Formula	Space group	Functional	Remark	Result
La6Ge2Si	Immm	r2SCAN	-	electrons per atom (filled shells, La 5d) 2.2; band centre from the Fermi level (filled shells, La 5d) -1.49 eV; electrons per atom (filled shells, La 4f) 0.1; band centre from the Fermi level (filled shells, La 4f) -1.21 eV; electrons per atom (filled shells, Ge 4s) 1.3; band centre from the Fermi level (filled shells, Ge 4s) -8.19 eV
NaLuO2	R-3m	r2SCAN	-	nearest neighbours (Lu–O) 2.24 Å; nearest neighbours (Na–O) 2.48 Å
ZrSiTe	P4/nmm	r²SCAN+rVV10	-	interband ε2 (3 eV) 12; interband ε2 (5 eV) 13
Sr2Cu3AgGe4	P-4m2	r2SCAN	metallic, and in good metals electrons carry most of the heat	bulk over shear modulus 2.11; longitudinal sound speed 4.35 km/s; transverse sound speed 2.34 km/s; mean sound speed 2.62 km/s; Debye temperature 291 K; minimum lattice thermal conductivity 0.70 W/(m K)